First-principles data

r²SCAN gives the Mo/W₂C/Mo trilayer of bcc Mo(110) and approximately 10 Å of W₂C quenched from the melt (lowest-energy structure of 3 small-cell samples, stack written from bottom to top, close-packed directions parallel) (remark: a learned potential made the glass; the film has reacted with the leads) a lower molybdenum net Bader charge per unit area of 3.7 e/nm², a Q_Bader/A of the W₂C of -6.9 e/nm² and an upper molybdenum net Bader charge per unit area of 3.2 e/nm².
r²SCAN gives the Mo/Ti₃SiN₄/Mo trilayer of bcc Mo(110) and approximately 10 Å of Ti₃SiN₄ quenched from the melt (lowest-energy structure of 3 small-cell samples, stack written from bottom to top, close-packed directions parallel) (remark: a learned potential made the glass) a lower molybdenum net Bader charge per unit area of 5.1 e/nm², a Q_Bader/A of the Ti₃SiN₄ of -9.8 e/nm² and an upper molybdenum net Bader charge per unit area of 4.6 e/nm².
r²SCAN gives the bcc Mo(110) / Al4-terminated Pnma Al3Ni(011) junction (stacking from bottom to top, 8:1 coincidence cell, strain ≤ 2.2%, close-packed rows rotated by 12° from one crystal to the next) (remark: an idealized interface) a lower molybdenum net Bader charge per unit area of -3.2 e/nm² and a net charge per unit area of the upper Al₃Ni from Bader analysis of 3.2 e/nm².
r²SCAN predicts that the bcc-Mo(110)/B1-TiN(001)/bcc-Mo(110) trilayer with 2 atomic layers of TiN (stack listed bottom to top, 7:5:7 surface unit cells, maximum strain 2.6%, twist between close-packed rows of successive crystals 9° then 9°) (remark: an idealized interface) has a lower molybdenum net Bader charge per unit area of 1.0 e/nm², a Q_Bader/A of the TiN of -2.0 e/nm² and an upper molybdenum net Bader charge per unit area of 1.0 e/nm².
r²SCAN gives the bcc Mo(110) / Mo-terminated A15 Mo3Si(001) junction (stacking from bottom to top, 20:6 coincidence cell, strain ≤ 2%, close-packed rows rotated by 10° from one crystal to the next) (remark: an idealized interface) a lower molybdenum net Bader charge per unit area of 0.3 e/nm² and a net charge per unit area of the upper Mo₃Si from Bader analysis of -0.3 e/nm².
r²SCAN predicts that the bcc Mo(110) / D022 Al3Ti(112) junction (layers bottom-up, 12:3 surface cells, max. strain 0.8%, close-packed directions parallel) (remark: an idealized interface) has a lower molybdenum net Bader charge per unit area of -4.9 e/nm² and a net charge per unit area of the upper Al₃Ti from Bader analysis of 4.9 e/nm².